According to ensemble Monte Carlo (on r2SCAN's valleys corrected by HSE06), Cd₅P₂I₄ (#6) (bands: hse06, direction: fastest, kelvin: 300, field: 100, length: 50) has a mean electron velocity over the first 50 nm of travel (E = 100 kV/cm) of 2.13 10⁷ cm/s and a Monte Carlo electron mobility along the field of 340 cm²/Vs.
According to ensemble Monte Carlo (on r2SCAN's valleys corrected by HSE06), MgCdTe2 (I-42d) (bands: hse06, direction: fastest, kelvin: 300, field: 100, length: 50) has a mean electron velocity over the first 50 nm of travel (E = 100 kV/cm) of 2.91 10⁷ cm/s and a Monte Carlo electron mobility along the field of 610 cm²/Vs.
At the ensemble Monte Carlo (on r2SCAN's valleys corrected by HSE06) level, AlGa₃Li₂As₂Te₄ (#8) (bands: hse06, direction: fastest, kelvin: 300, field: 100, length: 50) shows a mean electron velocity over the first 50 nm of travel (E = 100 kV/cm) of 1.91 10⁷ cm/s and a Monte Carlo electron mobility along the field of 1300 cm²/Vs.
According to ensemble Monte Carlo (on r2SCAN's valleys corrected by HSE06), GaIn₂LiAs₂Se₂ (#115) (bands: hse06, direction: fastest, kelvin: 300, field: 100, length: 50) has a mean electron velocity over the first 50 nm of travel (E = 100 kV/cm) of 4.16 10⁷ cm/s and a Monte Carlo electron mobility along the field of 1700 cm²/Vs.
According to ensemble Monte Carlo (on r2SCAN's valleys corrected by HSE06), AlInMgS₄ (#74) (bands: hse06, direction: fastest, kelvin: 300, field: 100, length: 50) has a mean electron velocity over the first 50 nm of travel (E = 100 kV/cm) of 1.28 10⁷ cm/s and a Monte Carlo electron mobility along the field of 240 cm²/Vs.
At the ensemble Monte Carlo (on r2SCAN's valleys corrected by HSE06) level, MgIn2GeP4 (I-42m) (bands: hse06, direction: fastest, kelvin: 300, field: 100, length: 50) shows a mean electron velocity over the first 50 nm of travel (E = 100 kV/cm) of 1.69 10⁷ cm/s and a Monte Carlo electron mobility along the field of 2100 cm²/Vs.
According to ensemble Monte Carlo (on r2SCAN's valleys corrected by HSE06), BaCdOS (P63mc) (bands: hse06, direction: fastest, kelvin: 300, field: 100, length: 50) has a mean electron velocity over the first 50 nm of travel (E = 100 kV/cm) of 1.14 10⁷ cm/s and a Monte Carlo electron mobility along the field of 170 cm²/Vs.